Calculated properties

formula, space group, system, theory, remark, result
Bi₂Sb₂SeTe₅, "Cm, #8", "neutral missing antimony atom (v_Sb) (next to 3 Se and 3 Te), cell size N_atoms = 30", PBE+D3(BJ), doubtful, net magnetic moment of the simulation cell (spin only) 0.203 Bohr magnetons; maximum local spin moment 0.014 Bohr magnetons
GaAlO₃, "R3c, #161", "neutral missing aluminum atom (v_Al), cell size N_atoms = 40", DFT (PBEsol), -, net magnetic moment of the simulation cell (spin only) 3 Bohr magnetons; maximum local spin moment 0.340 Bohr magnetons
Sc₂O₃, "C2/m, #12", "nitrogen dopant on an oxygen site (N_O) (4-fold site), 1 out of 18", DFT (PBEsol), -, net magnetic moment of the simulation cell (spin only) 1 Bohr magnetons; maximum local spin moment 0.555 Bohr magnetons
rhombohedral FeF3, R-3c, "neutral Fe vacancy, 32-atom cell", DFT (PBEsol), "not the ground state; doubtful: the moment doesn't fit the electron count, so bands are partly filled on this k-mesh", net magnetic moment of the simulation cell (spin only) 31.33 Bohr magnetons; maximum local spin moment 4.100 Bohr magnetons
Si₆CN₇, "Pm, #6", middle pair, r2SCAN meta-GGA, -, net magnetic moment of the simulation cell (spin only) 2 Bohr magnetons; maximum local spin moment 0.397 Bohr magnetons
Hf2ZrTiS8, P2/m, "neutral Hf vacancy (site 2 of 2), 24-atom cell", PBE+D3(BJ), "doubtful: the moment doesn't fit the electron count, so bands are partly filled on this k-mesh", net magnetic moment of the simulation cell (spin only) 2.468 Bohr magnetons; maximum local spin moment 0.255 Bohr magnetons
CaCdMo₂O₈, "I4̄, #82", "vanadium dopant on a molybdenum site (site 2 of 2), 1 out of 4", DFT (PBEsol), -, net magnetic moment of the simulation cell (spin only) 1 Bohr magnetons; maximum local spin moment 0.139 Bohr magnetons
SnTi₂S₆, "P3̄m1, #164", "bismuth dopant on a sulfur site (Bi_S) (site 1 of 3), x_Bi = 4.17%", PBE0, doubtful, net magnetic moment of the simulation cell (spin only) 0.000 Bohr magnetons; maximum local spin moment 0.018 Bohr magnetons
SrHBr, P4/nmm, "S substituting for Br, 1 in 16", r²SCAN+rVV10, -, net magnetic moment of the simulation cell (spin only) 1 Bohr magnetons; maximum local spin moment 0.589 Bohr magnetons
MgO, Fm-3m, "P substituting for O, 1 in 16", DFT (PBEsol), -, net magnetic moment of the simulation cell (spin only) 1 Bohr magnetons; maximum local spin moment 0.292 Bohr magnetons
SnSi₅N₈, "Pm, #6", "neutral missing nitrogen atom (v_N) (site 4 of 8), cell size N_atoms = 28", r2SCAN meta-GGA, doubtful, net magnetic moment of the simulation cell (spin only) 0.499 Bohr magnetons; maximum local spin moment 0.067 Bohr magnetons
YScTa₂O₈, "P2, #3", "tungsten dopant on a tantalum site (W_Ta) (site 1 of 2), 1 out of 4", DFT (PBEsol), -, net magnetic moment of the simulation cell (spin only) 1 Bohr magnetons; maximum local spin moment 0.657 Bohr magnetons
W₃MoO₁₂, "Cm, #8", "nitrogen dopant on an oxygen site (N_O) (site 6 of 7), x_N = 4.17%", HSE06 hybrid DFT, -, net magnetic moment of the simulation cell (spin only) 1 Bohr magnetons; maximum local spin moment 0.570 Bohr magnetons
LaBi₂FeO₆, "R3, #146", "neutral missing bismuth atom (v_Bi) (site 1 of 2), cell size N_atoms = 30", DFT (PBEsol), "doubtful: the moment doesn't fit the electron count, so bands are partly filled on this k-mesh", net magnetic moment of the simulation cell (spin only) 11.12 Bohr magnetons; maximum local spin moment 3.912 Bohr magnetons
PbF₂, "Immm, #71", "gallium dopant on a lead site (Ga_Pb), +1.6% biaxial strain in the (110) plane, 1/8 doping", DFT (PBEsol), doubtful, net magnetic moment of the simulation cell (spin only) 1 Bohr magnetons
Hf₂SnS₆, "P3̄m1, #164", "bromine dopant on a sulfur site (Br_S) (site 3 of 3), 1 out of 24", PBE+D3(BJ), doubtful, net magnetic moment of the simulation cell (spin only) 0.188 Bohr magnetons; maximum local spin moment 0.027 Bohr magnetons